At the PBEsol level, Co3Pd (Imm2, no. 44) (AFM, alternating (100) planes) shows a density of 10.07 g/cm³ and a mean distance to the nearest neighbour of 2.487 Å.

Experiment gives KTaO3 (Pm-3m) a static permittivity of 242 (cubic perovskite). According to LDA, KTaO3 (Pm-3m, no. 221) has a static dielectric constant of 126.7.

At the r2SCAN+rVV10 level, NbOI2 (C2) (-3% uniaxial strain along [001], other dimensions held) shows a lowest optical phonon at the zone centre (negative if imaginary) of 53.45 cm⁻¹.

According to PBE, Au2PtSnO4 (P-3m1) has a density of 10.34 g/cm³ and a mean distance from the Pt site to its 6 nearest neighbours of 2.156 Å.